Simulation summary

Fd-3m LiZn(100) on P21/m Pt6Si5(001) was studied in r2SCAN+rVV10, where its interface separation energy equals 2.79 J/m2, its shortest distance across the interface equals 2.42 angstrom and its contact potential equals -1.84 eV. cubic GaSb (110) on a β-Ba₂TiO₄ (101̄) substrate was studied in r2SCAN+rVV10, where its interface separation energy equals 0.892 J/m2, its shortest distance across the interface equals 1.88 angstrom and its interface dipole equals 2.06 eV. Within r2SCAN+rVV10, tetragonal Sn (110) on an antiperovskite Ti₃InN (100) substrate, coincidence cell 3 is found to have an interface separation energy of 2.30 J/m2, a shortest distance across the interface of 2.73 angstrom and a contact potential of 0.934 eV. Within r2SCAN+rVV10, antifluorite K₂S (111) on a cubic Ge (111) substrate is found to have an interface separation energy of 0.496 J/m2, a shortest distance across the interface of 2.29 angstrom and an interface dipole of -2.56 eV. Im-3m Li(110) on P-62m Pd2Si(10-10) was studied in r2SCAN+rVV10, where its interface separation energy equals 2.29 J/m2, its shortest distance across the interface equals 2.55 angstrom and its contact potential equals -1.46 eV. cubic TiN (100) on a hexagonal Si₃N₄ (101̄0) substrate was studied in r2SCAN+rVV10 (remark: this method failed a lab check: work of separation), where its interface separation energy equals 2.38 J/m2. hexagonal Hf (0001) on an orthorhombic SrBi₂Ta₂O₉ (110) substrate was studied in r2SCAN+rVV10 (remark: this method failed a lab check: work of separation), where its interface separation energy equals 3.94 J/m2. Within r2SCAN+rVV10, P63/mmc Zr(0001) on R-3 Zn2SiO4(21-31) (remark: this method failed a lab check: work of separation) is found to have an interface separation energy of 2.72 J/m2.